Computed values

* the fcc Cu(111) / 7 atomic planes of bcc Ta(110) / fcc Cu(111) junction, listed from the bottom up, matched at 14:10:14 surface cells, strained by up to 2.1%, each crystal's close-packed rows turned from the last one's by 9° then 9°, the two leads aligned: DFT (r2SCAN) (remark: an idealized interface) plane-to-plane distance from the lowest tantalum layer to the copper layer directly beneath it 2.32 Å, closest Cu–Ta contact between the tantalum layer and the copper below it 2.53 Å
* the fcc Ir(111) / 4 atomic planes of bcc Mo(110) / fcc Ir(111) junction, listed from the bottom up, matched at 15:14:15 surface cells, strained by up to 1.4%, each crystal's close-packed rows turned from the last one's by 11° then 11°, the two leads aligned: DFT (r2SCAN) (remark: an idealized interface) plane-to-plane distance from the lowest molybdenum layer to the iridium layer directly beneath it 2.29 Å, closest Ir–Mo contact between the molybdenum layer and the iridium below it 2.49 Å
* the bcc Mo(110) / 7 atomic planes of Ta-terminated rock-salt TaN(111) / bcc Mo(110) junction, listed from the bottom up, matched at 6:5:6 surface cells, strained by up to 0.9%, each crystal's close-packed rows turned from the last one's by 19° then 19°: DFT (r2SCAN) (remark: an idealized interface) interfacial interlayer distance at the upper TaN/Mo interface 2.39 Å, shortest N-Mo distance across the top TaN/Mo interface 3.77 Å, shortest Ta-Mo distance across the top TaN/Mo interface 2.63 Å
* bcc W(110) / 4 atomic planes of Mo2N (fcc metal with ordered N in half of its octahedral holes)(001) / bcc W(110) junction, bottom-up layer order, 8:3:8 surface meshes in the common cell, largest strain 2.7%, in-plane misorientation of close-packed rows 8° between layers 1 and 2 and 8° between layers 2 and 3: DFT (r2SCAN) (remark: an idealized interface; a layer is distorted or partly rebuilt) interfacial interlayer distance at the upper Mo$_2$N/W interface 2.25 Å, shortest N-W distance across the top Mo$_2$N/W interface 2.13 Å, shortest Mo-W distance across the top Mo$_2$N/W interface 2.50 Å
* the bcc Mo(110) / 4 atomic planes of fcc Rh(111) / bcc Mo(110) junction, listed from the bottom up, matched at 5:6:5 surface cells, strained by up to 2.8%, each crystal's close-packed rows turned from the last one's by 19° then 19°: DFT (r2SCAN) (remark: an idealized interface) interplanar spacing across the interface between Rh and the upper Mo 2.26 Å, d$_{min}$(Rh–Mo) at the top Rh/Mo interface 2.44 Å
* MnP-type NiSi(010) / Si-terminated fluorite NiSi2(111) junction, bottom-to-top order, 4:9 surface-cell match, maximum strain 1.7%, 13° twist between close-packed rows of successive crystals: DFT (r2SCAN) (remark: an idealized interface) interlayer spacing (between the lower NiSi and the upper NiSi2) 1.85 Å, shortest Si-Si distance (between the lower NiSi and the upper NiSi2) 2.29 Å, min. interfacial d(Si-Ni) (bottom NiSi to top NiSi$_2$) 2.36 Å, min. interfacial d(Ni-Si) (bottom NiSi to top NiSi$_2$) 2.20 Å, shortest Ni-Ni distance (between the lower NiSi and the upper NiSi2) 2.44 Å
* Si-terminated fluorite CoSi2(111) / 3 atomic planes of Ta-terminated rock-salt TaN(111) / Si-terminated fluorite CoSi2(111) junction, bottom/middle/top, surface cell ratio 9:13:9, ε$_{max}$ = 0.4%, in-plane rotation of close-packed rows between adjacent crystals 14° (lower interface), 14° (upper interface), leads co-oriented: DFT (r2SCAN) (remark: an idealized interface) d$_{interlayer}$ (TaN/top CoSi$_2$) 2.01 Å, min. N-Si interatomic distance, TaN/CoSi$_2$ (top interface) 3.34 Å, min. N-Co interatomic distance, TaN/CoSi$_2$ (top interface) 3.29 Å, min. Ta-Si interatomic distance, TaN/CoSi$_2$ (top interface) 2.43 Å, min. Ta-Co interatomic distance, TaN/CoSi$_2$ (top interface) 2.68 Å
* the bcc Mo(110) / 4 atomic planes of rock-salt HfN(001) / bcc Mo(110) junction, listed from the bottom up, matched at 7:5:7 surface cells, strained by up to 1.7%, each crystal's close-packed rows turned from the last one's by 9° then 9°: DFT (r2SCAN) (remark: an idealized interface) interfacial interlayer distance at the upper HfN/Mo interface 2.61 Å, shortest N-Mo distance across the top HfN/Mo interface 2.35 Å, shortest Hf-Mo distance across the top HfN/Mo interface 2.64 Å
* Al-terminated θ-CuAl2(110) / 4 atomic planes of bcc Ta(110) / Al-terminated θ-CuAl2(110) junction, bottom-up layer order, 4:10:4 surface meshes in the common cell, largest strain 1.8%, in-plane misorientation of close-packed rows 3° between layers 1 and 2 and 3° between layers 2 and 3: DFT (r2SCAN) (remark: an idealized interface; a layer is distorted or partly rebuilt; a lower structure may exist) interlayer spacing (between the lower CuAl2 and the Ta) 1.86 Å, Al–Ta distance of closest approach between the Ta interlayer and the CuAl$_2$ beneath it 2.59 Å, Cu–Ta distance of closest approach between the Ta interlayer and the CuAl$_2$ beneath it 2.79 Å
* RuAl(110)/TaN(111)/RuAl(110) sandwich with CsCl-type RuAl and 7 atomic planes of Ta-terminated rock-salt TaN, bottom-up layer order, 8:12:8 surface meshes in the common cell, largest strain 3%, in-plane misorientation of close-packed rows 7° between layers 1 and 2 and 7° between layers 2 and 3: DFT (r2SCAN) (remark: an idealized interface) d$_{interlayer}$ (TaN/top RuAl) 2.28 Å, min. N-Al interatomic distance, TaN/RuAl (top interface) 3.64 Å, min. N-Ru interatomic distance, TaN/RuAl (top interface) 3.41 Å, min. Ta-Al interatomic distance, TaN/RuAl (top interface) 2.74 Å, min. Ta-Ru interatomic distance, TaN/RuAl (top interface) 2.46 Å
* fcc Cu(001) / 4 atomic planes of rock-salt TiN(001) / fcc Cu(001) junction, bottom-up layer order, 13:10:13 surface meshes in the common cell, largest strain 2.4%, in-plane misorientation of close-packed rows 15° between layers 1 and 2 and 15° between layers 2 and 3: DFT (r2SCAN) (remark: an idealized interface) interlayer separation, lower copper to TiN 2.24 Å, closest Cu-N approach between the lower Cu and the TiN 2.05 Å, closest Cu-Ti approach between the lower Cu and the TiN 2.64 Å
* the fcc Rh(111) / 4 atomic planes of rock-salt TaC(001) / fcc Rh(111) junction, listed from the bottom up, matched at 5:3:5 surface cells, strained by up to 2.9%, each crystal's close-packed rows turned from the last one's by 14° then 14°, the two leads aligned: DFT (r2SCAN) (remark: an idealized interface) interlayer separation, lower rhodium to TaC 2.22 Å, closest Rh-C approach between the lower Rh and the TaC 2.07 Å, closest Rh-Ta approach between the lower Rh and the TaC 2.57 Å
* fcc Rh(111) / one sheet of h-BN / fcc Rh(111) junction, listed from the bottom up, matched at 13:16:13 surface cells, strained by up to 1.8%, each crystal's close-packed rows turned from the last one's by 14° then 14°, the two leads aligned, taking the sheet's zigzag rows: r2SCAN+rVV10 (remark: an idealized interface; a layer is distorted or partly rebuilt) interlayer spacing (between the lower Rh and the h-BN) 2.68 Å, shortest Rh-B distance (between the lower Rh and the h-BN) 2.37 Å, shortest Rh-N distance (between the lower Rh and the h-BN) 2.15 Å
* C11b MoSi2(110) / one sheet of graphene / C11b MoSi2(110) junction, bottom-up order, 4:13:4 commensurate surface cells, strain magnitude ≤ 1.1%, twist of 16° then 16° between successive close-packed rows, sheet zigzag rows taken as its close-packed rows: r2SCAN+rVV10 (remark: an idealized interface) interlayer spacing (between the graphene and the upper MoSi2) 3.30 Å, shortest C-Si distance (between the graphene and the upper MoSi2) 3.29 Å, shortest C-Mo distance (between the graphene and the upper MoSi2) 3.27 Å
* the fcc Ir(111) / 4 atomic planes of hcp Ti(0001) / fcc Ir(111) junction, listed from the bottom up, matched at 16:13:16 surface cells, strained by up to 1.8%, each crystal's close-packed rows turned from the last one's by 14° then 14°, the two leads twinned: DFT (r2SCAN) (remark: an idealized interface) plane-to-plane distance from the lowest titanium layer to the iridium layer directly beneath it 2.17 Å, closest Ir–Ti contact between the titanium layer and the iridium below it 2.38 Å
* rock-salt TiN(001) barrier layer of 6 atomic planes between fcc Ir(111) leads, bottom-up layer order, 16:11:16 surface meshes in the common cell, largest strain 2.4%, in-plane misorientation of close-packed rows 4° between layers 1 and 2 and 4° between layers 2 and 3, twinned electrodes: DFT (r2SCAN) (remark: an idealized interface) interfacial interlayer distance at the upper TiN/Ir interface 2.42 Å, shortest N-Ir distance across the top TiN/Ir interface 2.14 Å, shortest Ti-Ir distance across the top TiN/Ir interface 2.51 Å